Simulation summary

compound & symmetry & system & method & result \\
\hline
trigonal Al$_{2}$InP$_{2}$Sb & #156 & - & PET-MAD-S 1.6 (machine-learned potential) & average volume per atom 24.7 Å3/atom \\
tetragonal Ba-Al-Au-Zn compound BaAlAu$_{2}$Zn & #119 & - & r²SCAN+SOC & formation energy -0.62 eV per atom \\
trigonal calcium silver selenide CaAg$_{2}$Se$_{2}$ & #164 & - & r²SCAN & conduction-band effective mass 0.14 m₀ \\
zinc-blende magnesium selenide & #216 & 1 GPa & GGA-PBEsol & G$_{H}$ 14.51 GPa; Young's modulus (Voigt–Reuss–Hill average) 39.83 GPa; elastic modulus C$_{11}$ 62.53 GPa; elastic modulus C$_{12}$ 47.01 GPa; elastic modulus C$_{44}$ 22.02 GPa \\